DFT results

## the gas-phase dissociative electron attachment e⁻ + NOI → NI⁻ (as loosely held pieces) + O
r2SCAN-D4//ωB97X-D3(BJ) results
remark: not checked against measurements
thermochemical threshold at 0 K: 4.22 eV

## gas-phase ion-pair formation e⁻ + i-C3F7CN → CF3CF(CF2)CN⁺ + F⁻ + e⁻, parent molecule: heptafluoroisobutyronitrile
B2GP-PLYP-D3(BJ)//ωB97X-D3(BJ) results
remark: not checked against measurements
thermochemical threshold at 0 K: 11.07 eV

## gas-phase dissociative electron attachment e⁻ + ZrCp(NMe2)3 → Zr(NMe2)3 + Cp⁻
PBE0-D3(BJ)//ωB97X-D3(BJ) results
remark: not checked against measurements
thermochemical threshold at 0 K: 2.28 eV

## dissociative electron attachment to gas-phase GeCl₃(NCO) producing GeCl₃⁻ and NCO
ωB97M-V//ωB97X-D3(BJ) results
remark: not checked against measurements
thermochemical threshold at 0 K: -0.02 eV

## Cl atom elimination from SnF₃Cl upon gas-phase electron capture to leave the SnF₃⁻ anion
CCSD(T)//ωB97X-D3(BJ) results
remark: not checked against measurements
thermochemical threshold at 0 K: -0.55 eV

## the gas-phase ion-pair formation e⁻ + Mo(NtBu)H2 → Mo(NtBu)H⁺ + H⁻ + e⁻
PBE0-D3(BJ)//ωB97X-D3(BJ) results
remark: not checked against measurements
thermochemical threshold at 0 K: 8.57 eV

## ion-pair production in the gas phase (e + Si₂HCl₅ → SiHCl₂⁺ + SiCl₃⁻ + e), parent molecule: pentachlorodisilane
ωB97M-V//ωB97X-D3(BJ) results
remark: not checked against measurements
thermochemical threshold at 0 K: 7.98 eV

## dissociative electron attachment to gas-phase C₂F₅CH=CH₂ forming CF₃CFCHCH₂⁻ + F, parent molecule: 3,3,4,4,4-pentafluoro-1-butene
B2GP-PLYP-D3(BJ)//ωB97X-D3(BJ) results
remark: not checked against measurements
thermochemical threshold at 0 K: 2.85 eV